Calculated properties

crystal	space group	system	method	remark	result	experimental value
GeSiO<sub>4</sub>	Cmmm	+1% (100) biaxial strain	DFT (PBEsol)	without LO-TO splitting	highest optical phonon frequency at Γ 853 cm-1	-
wurtzite beryllium telluride	P6<sub>3</sub>mc	-1.2% (0001) biaxial strain	DFT (PBE)	-	lattice constant a 3.945 Å; c 6.616 Å; ρ 5.087 g cm⁻³; average nearest-neighbour interatomic distance 2.431 Å; minimum first-shell coordination distance d<sub>min</sub> of Te 2.431 Å; distance from Te to its farthest first-shell neighbor 2.460 Å	unstrained BeTe (zincblende, F-43m): density = 5.09 g/cm³ (calculated (X-ray) density)
Sc<sub>3</sub>Y<sub>2</sub>N<sub>5</sub>	R-3m	-	PET-OMat-S+D3(BJ) (machine-learned potential)	-	cell volume per atom 12 Å^3/atom	-
Si<sub>4</sub>GeSn<sub>3</sub>	Cm	-	PET-OMat-S (machine-learned potential)	-	formation enthalpy 0.1 eV/atom	-
SnGeSi<sub>6</sub>	Cm	ε<sub>biax</sub> = +1.6% in the (010) plane, all other strains zero	PET-MAD-S 1.6 (machine-learned potential)	-	strain-induced change in total energy 6.361 meV atom⁻¹; average in-plane stress (tensile positive) 2.816 GPa	-
tetragonal perovskite lead titanate	-	+3% [110] uniaxial strain, lateral dimensions fixed	DFT (PBE)	-	hole effective mass (harmonic mean over directions) 0.642 m₀; strain-induced change in total energy 7.417 meV atom⁻¹; uniaxial tensile stress (negative in compression) 5.890 GPa	-
In<sub>2</sub>SbBi	P4mm	-1.2% (110) biaxial strain	PBE+D3(BJ)	-	cell volume per atom 28 Å^3/atom	-
aluminum antimonate	P3<sub>1</sub>21	6 GPa	DFT (PBE)	-	electron band mass 0.41 m₀	-